Compound & System & Functional & Remark & Result \\
\hline
(0001) surface of β-Si$_{3}$N$_{4}$ covered with 6.0 F/nm² and 6.0 NH/nm² & ligand transfer F* + SOCl2 → Cl* + SOFCl, which hands Cl to a top Si atom (originally bonded to 3 N and 1 F), 1.50 nm² surface cell & transition-state theory on ωB97M-V//r2SCAN+rVV10 with a CCSD(T) cluster correction & r2SCAN+rVV10 missed its lab check on barriers; a lower path may exist & log10(rate/s⁻¹) per free site, from the gas at 1 Torr and 150 °C -30.9; log10(rate/s⁻¹) per free site, from the gas at 1 Torr and 250 °C -24.8; log10(rate/s⁻¹) per free site, from the gas at 1 Torr and 350 °C -20.7; log10 k (k in s⁻¹) at 150 °C, starting from the adsorbed state -24.6; log10 k (k in s⁻¹) at 250 °C, starting from the adsorbed state -17.6; log10 k (k in s⁻¹) at 350 °C, starting from the adsorbed state -12.9 \\
(101) face of α-cristobalite (SiO$_{2}$) bearing 4.9 single silanols (≡Si–OH) per square nanometre & reaction O-Si(SiCl3)Cl2* + H2O2 → O-Si(SiCl3)Cl(OOH)* + HCl (co-reactant's ligand exchange; following O-H* + Si2Cl6 → O-Si(SiCl3)Cl2* + HCl; the grafted Si is bonded to one O of the surface; SiCl3 = trichlorosilyl), 1.63 nm² supercell & transition-state theory on rev-vdW-DF2//r2SCAN+rVV10 & r2SCAN+rVV10 missed its lab check on barriers & log10(r/s⁻¹) per free site from the gas at 1 Torr and 100 °C -2.1; log10(r/s⁻¹) per free site from the gas at 1 Torr and 200 °C -1.6; log10(r/s⁻¹) per free site from the gas at 1 Torr and 300 °C -1.2; log10(r/s⁻¹) per free site from the gas at 1 Torr and 400 °C -0.9; log10 k for the surface reaction of the adsorbed reactant (k in s⁻¹, 100 °C) 1.7; log10 k for the surface reaction of the adsorbed reactant (k in s⁻¹, 200 °C) 3.8 \\
Ge(111) with each top-layer Ge atom bearing one H & reaction Ge-H* + AlMe3 → Ge-AlMe2* + CH4 (ligand exchange on a hydrogen-ended surface), 1.25 nm² surface cell & transition-state theory on rev-vdW-DF2//r2SCAN+rVV10 & not checked against measurements & log10(rate/s⁻¹) per free site from the gas at 1 Torr, 100 °C -5.6; log10(rate/s⁻¹) per free site from the gas at 1 Torr, 200 °C -4.4; log10(rate/s⁻¹) per free site from the gas at 1 Torr, 300 °C -3.6; log10(rate/s⁻¹) per free site from the gas at 1 Torr, 400 °C -3.0; log10 k (s⁻¹) for barrier crossing from the adsorbed state, 100 °C 1.1; log10 k (s⁻¹) for barrier crossing from the adsorbed state, 200 °C 3.4 \\
3C-SiC(001)-2×1, otherwise covered with H & reaction C2H4(g) → C2H4* (addition to dangling bonds; one C atom bonds to the bare site) at a bare Si atom, H on an adjacent Si, 1.52 nm² surface cell & transition-state theory on rev-vdW-DF2//r2SCAN+rVV10 & r2SCAN+rVV10 missed its lab check on barriers & log10(rate/s⁻¹) per free site from the gas at 1 Torr, 1100 °C 3.1; log10(rate/s⁻¹) per free site from the gas at 1 Torr, 1350 °C 3.2; log10(rate/s⁻¹) per free site from the gas at 1 Torr, 1600 °C 3.3 \\
H/Si(111) at a coverage of one H on every top-layer Si atom & etch step (*Si)GeH2(OH) + H(g) → *Si• + GeH3(OH)(g) (H• breaking the last Ge-Si back bond, from the Ge side), 1.15 nm² surface cell & transition-state theory on r2SCAN+rVV10 & this method missed its lab check on barriers; a lower path may exist; for an etchant aimed at that atom, though a free one may go elsewhere; semilocal DFT tends to lower or remove radicals' barriers & log10(r/s⁻¹) for barrier crossing per vacant site from the gas at 1 Torr and 25 °C 5.6; log10(r/s⁻¹) for barrier crossing per vacant site from the gas at 1 Torr and 250 °C 5.5; log10(r/s⁻¹) for barrier crossing per vacant site from the gas at 1 Torr and 600 °C 5.4 \\
adsorbate-free GaN(10$\bar{1}$0) & reaction PH3(g) → PH2* + H* (dissociative adsorption; PH2 goes to the Ga atom and H to the N atom) at two bonded surface atoms (bare Ga and bare N), 1.32 nm² surface cell & transition-state theory on RPBE//r2SCAN+rVV10 & r2SCAN+rVV10 missed its lab check on barriers & log10(rate/s⁻¹) per free site from the gas at 1 Torr, 700 °C 0.8; log10(rate/s⁻¹) per free site from the gas at 1 Torr, 900 °C 1.2; log10(rate/s⁻¹) per free site from the gas at 1 Torr, 1100 °C 1.6; log10 k (s⁻¹) for barrier crossing from the adsorbed state, 700 °C 9.6; log10 k (s⁻¹) for barrier crossing from the adsorbed state, 900 °C 10.2 \\
clean, fully strained Si$_{0.5}$Ge$_{0.5}$(001)-2×1, lattice-matched in plane to Si (strain −2.0%) & reaction Si2H6(g) → Si2H5* + H* (dissociative adsorption; Si2H5 goes to the Ge atom and H to the Si atom) at the two atoms of one dimer (bare Si and bare Ge), 2.36 nm² surface cell & transition-state theory on r2SCAN+rVV10 & this method missed its lab check on barriers; one random arrangement of the alloy & log10(rate/s⁻¹) per free site from the gas at 1 Torr, 400 °C 3.9; log10(rate/s⁻¹) per free site from the gas at 1 Torr, 600 °C 3.4; log10(rate/s⁻¹) per free site from the gas at 1 Torr, 800 °C 3.2; log10(rate/s⁻¹) per free site from the gas at 1 Torr, 1000 °C 3.1; log10 k (s⁻¹) for barrier crossing from the adsorbed state, 400 °C 9.4; log10 k (s⁻¹) for barrier crossing from the adsorbed state, 600 °C 9.9 \\